Compound	Space group	System	Functional	Remark	Result
AsInO4	No. 14	-	SevenNet-l3i5 (machine-learned potential)	-	V/N 11.3 Å^3/atom
NbSe4Y	No. 15	-	DFT-r2SCAN	-	V/N 24.9 Å^3/atom
C14H12Ag2F6N4S4	No. 2	-	HSE06+D3(BJ)	doubtful: the cell isn't fully relaxed	conduction-band effective mass 2.34 m₀
HfSe2Te2Zr	No. 10	uniaxial strain ∥ [100]: +3%	LDA (VWN)	-	calculated band gap 0.00 eV
Cl3KZn	No. 221	-	DFT-HSE06	-	Poisson's ratio ν_H in the Hill approximation 0.291; polycrystalline P-wave velocity 4.691 km/s; transverse acoustic velocity v_T in polycrystalline form 2.546 km/s; Θ_D (elastic) 293.1 K
Ta3NbW2Ag2	Pmm2	-	DFT-HSE06	-	density of electronic states g(E) within roughly 0.2 eV on either side of the Fermi level 0.668 states/eV per atom
Hg3ZnSTe3	R3m	+5.4% shear strain between [11-20] and [0001]	DFT-HSE06	doubtful: the cell may not be fully relaxed	calculated band gap 0.54 eV
AlRh2W	No. 123	-	DFT-HSE06	-	bulk modulus K 273 GPa
AsBr2ClPb3	No. 123	-	DFT-PBEsol	-	formation energy per atom -0.64 eV/atom
Al6FeGa2	No. 189	uud state	DFT (LDA)	-	density of electronic states g(E) within roughly 0.4 eV on either side of the Fermi level 0.354 states/eV per atom; spin polarization near the Fermi level -0.17 %; maximum spin magnetic moment on a single atom 0.374 μ_B
CrP2Se6	R3	+3% biaxial strain in the (0001) plane	rev-vdW-DF2	-	magnetic moment per atom 0.22 μB/atom
TeSe3O	P1	+4.5% uniaxial strain along [010]	B3PW91	-	calculated band gap 2.21 eV
LaMoN3	No. 40	-	DD-r2SCANH	-	calculated minimum direct band gap 1.994 eV; 50th-percentile optical transition energy 6.077 eV
BrINa2	No. 166	-	DFT-PBEsol	-	formation energy per atom -1.54 eV/atom
FeGaU	No. 189	uniaxial strain ∥ [0001]: +2.4%	DFT-PBEsol	-	mean lateral strain ε_lat -0.958 %
O4Ru	No. 15	+2% equibiaxial strain in (001), other strain components zero	r2SCAN+D3(BJ)	-	E_strain 0.658 meV/atom; average in-plane stress (tensile positive) 0.683 GPa
Cl6CuKMn	No. 149	-	r2SCAN+rVV10	-	formation energy per atom -1.35 eV/atom
Li2PbSi	F-43m	-	DFT-PBEsol	-	V/N 20.0 Å^3/atom
AuLiO4Sr2	No. 123	-	SevenNet-l3i5 (machine-learned potential)	-	V/N 14.5 Å^3/atom
ClHNiO	No. 8	spiral magnetic structure, 120° turn angle	DFT-HSE06	-	calculated band gap 4.63 eV
Hf2Se3	No. 148	-	PET-MAD-S 1.6 (machine-learned potential)	-	V/N 23.0 Å^3/atom
Cu2Pt9Ti	No. 139	I4/mmm ordering, 67% unlike pairs	MACE-MPA-0 (machine-learned potential)	-	bulk modulus K 222 GPa
CaPd4O8	R-3m	-1.5% biaxial strain in the (0001) plane	MACE-MPA-0 (machine-learned potential)	-	E_strain 4.937 meV/atom; average in-plane stress (tensile positive) -3.655 GPa
β-Sn	No. 141	uniaxial strain ∥ [001]: +2.4%	DFT-HSE06	-	density of electronic states g(E) within roughly 0.2 eV on either side of the Fermi level 0.406 states/eV per atom; Fermi velocity averaged over the Fermi surface 14.19 10⁵ m/s